| compound | space group | system | method | remark | result |
|---|---|---|---|---|---|
| alpha-Al₂O₃ | - | chlorine–nitrogen complex (Cl_O–N_O), charge +1, spin 1/2, about C1 symmetry, nucleus: Al with 4 O at 1.75 to 2.13 Å, 1 N at 2.02 Å and 1 Cl at 2.15 Å, 2.02 Å from the atom with the most spin | HSE06 | the isotropic part lacks core polarization | aluminum-27 A-tensor principal value closest to zero -1.01 MHz; intermediate-magnitude principal component of A(²⁷Al) -1.25 MHz; largest-magnitude principal value of the ²⁷Al hyperfine tensor 7.56 MHz |
| additional nickel atom in an a-C:H matrix with 36 atomic percent hydrogen | - | charge q = 0, average of all cells | r²SCAN | the glass is a bond-switching model | Bader atomic charge of Ni at the migration starting point 0.48 e; total spin magnetic moment at the initial NEB endpoint 0.0 μB; NN distance of Ni (initial state, IS, of the migration path) 1.90 angstrom; E_strain of the glass (initial state of migration) 0.73 eV |
| wurtzite AlN | P6₃mc | oxygen interstitial defect (Oᵢ), net magnetization 1 μB (q = +1), 0 μB (q = 0) | HISS | the same atoms are lower as another defect; such barriers missed their lab check, and real ones can be far lower | classical hole trapping barrier from configuration-coordinate potential energy curves, defect charge 0 before capture 0.00 eV; Marcus activation energy for hole capture by the defect in charge state 0 0.00 eV |
| gas-phase ligand-exchange reaction InCl₃ + In(CH₃)₃ → In(CH₃)Cl₂ + In(CH₃)₂Cl | - | - | CCSD(T)//ωB97X-D3(BJ) | not checked against measurements | enthalpy change from reactants to products at 298 K -60.4 kJ mol⁻¹ |
| clean wurtzite ZnO(101̄0) surface | - | etch step *Zn + *OH + HBr(g) → *Zn-Br + H2O(g) (HBr turning OH into H2O; once the site has reacted with 1 HBr), periodic slab with a lateral area of 1.34 nm² | HSE06-D3(BJ)//r2SCAN+rVV10 | - | computed gap between the highest occupied and lowest unoccupied levels of the thin slab before reaction, including surface states 2.54 eV; vacuum-referenced highest occupied eigenvalue of the slab prior to the step -6.87 eV; slab LUMO energy vs. vacuum before the reaction step -4.34 eV; computed HOMO–LUMO gap of the thin slab after the step (including surface states, any gaseous product removed) 2.55 eV; highest occupied energy level of the slab relative to vacuum after the reaction step and removal of any gaseous product -7.03 eV; lowest unoccupied orbital energy ε_LUMO of the slab relative to E_vac (post-step, any volatile product removed) -4.49 eV |
| first intermediate along the pathway for aqueous Sc–O cleavage by H₃PO₄ in Sc₂O₃ modeled as the ScF₂(H₂O)-OSc(OH)₂(H₂O) cluster | - | 3 further explicit waters, etchant at 1 mol/L, a path on which the metal first binds the new group; at this point: with the bond whole and a new group other than water on the metal | ωB97M-V/SMD//B3LYP-D4 | - | Wiberg bond order between the central Sc and the leaving O 0.46; charge of the central Sc in Knizia's intrinsic atomic orbital scheme 1.39 e; IAO charge on the leaving O -0.81 e |
| TiN(100) + 2.8 I/nm² (adsorbed on the bare surface) | - | lateral cell area of 0.71 nm² | rev-vdW-DF2//r2SCAN+rVV10 | - | work function Φ 5.51 eV; work function change upon surface modification 2.32 eV |
| clean Mo(110) | - | Si atom (in C2H6NSi; bonded to N, and to 3 Mo of the surface) of reacted SiH3(NMe2) (split into C2H6NSi (on Mo) and 3 × H (on Mo)), 0.89 nm⁻² coverage | r2SCAN ΔSCF on r2SCAN+rVV10 geometries | not checked against measurements; other products may be lower | core-level Si 2p3/2 binding-energy shift (relative to Si bonded to 3 H and N in gaseous SiH3(NMe2), after adding the adsorbate-free surface's work function) -2.99 eV; initial-state part of the Si 2p3/2 shift (relative to Si bonded to 3 H and N in gaseous SiH3(NMe2), after adding the adsorbate-free surface's work function) 0.74 eV; final-state (screening) part of the Si 2p3/2 shift (relative to Si bonded to 3 H and N in gaseous SiH3(NMe2), after adding the adsorbate-free surface's work function) -3.73 eV |
| BAs | F-43m | interstitial Be at the As core of the 30° Shockley partial, Burgers vector 1/6⟨112⟩, line along ⟨110⟩, glide plane (111), core structure: glide set, with its core atoms paired along the line, one defect per 13.5 Å of line | HSE06 on r2SCAN geometries | the same calculation in r2SCAN missed its lab check in Si | defect–dislocation binding energy at EF = EV + 0.12 eV, positive for attraction 0.60 eV; defect–dislocation binding energy at EF = EV + 1.16 eV, positive for attraction 2.93 eV |
| Zn₄SeS₃ | P4̄3m | germanium-for-selenium substitution (Ge_Se), chemically ordered alloy, elemental reservoirs (Δμi = 0 for all species) | rev-vdW-DF2 with HSE06 band edges | not checked against measurements | defect formation energy with EF halfway between the VBM and CBM 3.85 eV; preferred defect charge q with the electron chemical potential at mid-gap 0.00 e |
| F–Si(100)(2×1) with one Si–F bond per dimer atom | - | F atom (bonded to Si of the surface; one of 3 alike) of reacted NF3 (split into N (on Si) and 3 × F (on Si)), 0.85 nm⁻² coverage | r2SCAN ΔSCF on r2SCAN+rVV10 geometries | not checked against measurements; other products may be lower | F 1s binding energy shift relative to F bonded to N in gas-phase NF₃ -1.71 eV; F 1s CLS in the initial-state approximation, relative to F bonded to N in isolated NF₃ molecules -0.74 eV; final-state term of ΔBE(F 1s) vs. gas-phase NF₃ (reference F bonded to N) -0.97 eV |
| reactant complex of the gas-phase abstraction SiH(N(CH3)2)3 + Cl → Si(N(CH3)2)3 + HCl | - | 2S+1 = 2 | ωB97M-V//ωB97X-D3(BJ) | not checked against measurements | ΔH(298 K) relative to separated reactants -85.7 kJ mol⁻¹ |
| amorphous InZnO_x (In/Zn = 1/1) | - | O atom (bonded to 2 In and 2 Zn; 2.83 Å from the defect) at an O vacancy holding one H (charge +1; as H on metal; the missing O was bonded to 1 In and 2 Zn; nearest metals Zn at 1.8 Å, Zn at 1.9 Å, In at 2.4 Å, In at 3.4 Å and Zn at 3.5 Å) | LAK on r2SCAN geometries | such values missed their lab check; a learned potential made the glass | electric quadrupole coupling constant C_Q of the O-17 nucleus -2.13 MHz |
| reaction Ir(hfac)(a) + H(a) → Ir(a) + Hhfac(a) on Ir(111) | - | Hhfac: hexafluoroacetylacetone (enol), hfac: hexafluoroacetylacetonate | r2SCAN+rVV10//rev-vdW-DF2 | this method puts whole depositions too far uphill | energy change of the surface reaction, each species adsorbed on its own 0.20 eV |
| gas-phase dissociative ionization e⁻ + MoO(NMe2) → MoO + NMe2⁺ (rearranged) + 2 e⁻ | - | - | r2SCAN-D4//ωB97X-D3(BJ) | not checked against measurements | thermochemical threshold at 0 K 9.49 eV |
| SiGe cluster model SiH(GeH₃)(OH)-H undergoing Si-H oxidation by H₂O₂ in water | - | 3 additional explicit water molecules, 1 M etchant, stepwise oxidation | ωB97M-V/SMD//B3LYP-D4 | this method missed its lab check; in ωB97M-V/SMD it lies below a neighboring minimum, so is no barrier from that side | ΔG(separated reactants → TS1) for Si-O formation with 2 H transfers at 25 °C 76.2 kJ mol⁻¹ |
| the gas-phase ion-pair formation e⁻ + V(NMe2)2 → V(NMe2)⁻ + NMe2⁺ (rearranged) + e⁻ | - | - | ωB97M-V//ωB97X-D3(BJ) | not checked against measurements | thermochemical threshold at 0 K 8.26 eV |
| SiO₂(101) (α-cristobalite, single SiOH: 4.9 nm⁻²) | - | O atom (in C10H10LaO3; bonded to O and C; one of 2 alike) of the adsorbed product of the step O-La(C5H5)2* + O3 → O-La(C5H5)(C5H5O3)* (earlier: LaCp3 binds at O-H and loses Cp as CpH), 0.61 nm⁻² coverage | r2SCAN ΔSCF on r2SCAN+rVV10 geometries | its lab check passed, but had no case like this; the product may have lower forms | O 1s initial-state shift vs. the substrate line 1.10 eV |
| Sn substituted for W at the (211) twin boundary of C11b-type WSi₂ | - | solute swapped for a W atom 1.2 Å from the plane of the boundary, one per 0.85 nm² of boundary area | r²SCAN | not checked against measurements | energy of the segregated solute minus that of the solute on a substitutional site in bulk WSi₂ -2.44 eV |
| Al(CH₃)₂Cl* → Al(CH₃)Cl* + CH₃* on Al-terminated RuAl(100) with 1.9 PF₃ nm⁻² preadsorbed | - | simulation cell of 1.07 nm² in the surface plane | harmonic transition-state theory on optB88-vdW//rev-vdW-DF2 | the same calculation in rev-vdW-DF2 missed its lab check on clean surfaces' barriers; an adsorbed state may be short-lived; the surface itself rearranges; may be too fast, as any rise to the separated fragments isn't counted | log10 of the rate constant of the forward reaction in s⁻¹ at 200 °C 6.4; log10 of the rate constant of the forward reaction in s⁻¹ at 300 °C 7.7; log10 of the rate constant of the forward reaction in s⁻¹ at 400 °C 8.6 |
| the aqueous half-reaction [Cu(CH5N)(H2O)5]²⁺ + e⁻ ⇌ [Cu(CH5N)(H2O)3]⁺ + 2 H2O | - | ligand, in any protonation state: methylamine | r2SCAN-D4/SMD//B3LYP-D4 with 12 explicit outer waters | the method's mean absolute error on like measurements is 0.30 V | standard half-cell reduction potential versus SHE 0.01 V |
| HfZrO4 | Pc | Ag on Hf's site, polar orthorhombic phase, Hf and Zr in alternate (001) planes, charge 0, spin 1/2, about C1 symmetry, nucleus: Zr with 7 O at 2.02 to 2.27 Å, 2.1 Å from the atom with the most spin | PBEsol on HSE06 geometries | hardly checked against measurements for such a metal; the isotropic part lacks core polarization | ⁹¹Zr anisotropic hyperfine coupling constant b (A∥ = a + 2b) -0.17 MHz |
| the reactant complex of the gas-phase protolysis Ga(CH3)(OH)2 + H2O → Ga(OH)3 + CH4 | - | singlet | ωB97X-D3(BJ) | - | S − S(separated reactants) at 298 K and 1 bar -136.5 J/(mol K); net Hirshfeld charge on the first reactant moiety -0.17 e |
| monoclinic ZrO₂ | - | tantalum interstitial defect (Taᵢ) | r2SCAN with HSE06 band edges | a lower state may be missing; spin-orbit coupling matters here, and is left out; less sure for a partly filled d or f shell; the host's gap may be too narrow | ε(−1/0) − Ev 4.62 eV; Ec − ε(−1/0) 0.59 eV |